Computed values

Task: estimate the SevenNet-l3i5 (machine-learned potential) result for AuPbAs (P3m1, no. 156).
Answer: elastic stiffness c44 6.26 GPa, Poisson's ratio νH in the Hill approximation 0.441, aggregate compressional wave velocity VP 2.392 km s⁻¹, S-wave velocity of the polycrystalline material 0.776 km s⁻¹ and elastic Debye temperature θD 90.19 K

Q: What does HSE give for FePt₃ (P4/mmm, no. 123)?
A: The calculated E_gap is 0.00 eV.

Task: estimate the LDA result for millerite (nickel sulphide).
Answer: electronic DOS in a window of about ±0.2 eV centered on the Fermi energy 0.452 states/eV per atom

Task: estimate the HISS result for Nb (columbium) (Cccm, no. 66).
Answer: calculated E_gap 0.00 eV
In the lab, Nb (Im-3m) shows a band gap of 0 eV (a metal, no gap).

Task: estimate the optB86b-vdW result for ZnNS3 (C2/m).
Answer: electronic DOS in a window of about ±0.2 eV centered on the Fermi energy 0.174 states/eV per atom

Task: estimate the MACE-MPA-0 (machine-learned potential) result for Rb₂TlTaSe₄ (I-42m, no. 121).
Answer: lowest optical phonon frequency at Γ (imaginary shown as negative) 17.45 cm^-1

Q: What does GGA-PBEsol give for Ti₄Ga₃Si₅ (Cm, no. 8)?
A: The K0 is 131 GPa.

Q: What does r²SCAN give for Cu₂AuSbSe₄ (I-42m, no. 121)?
A: The volume is 24.0 A^3/atom.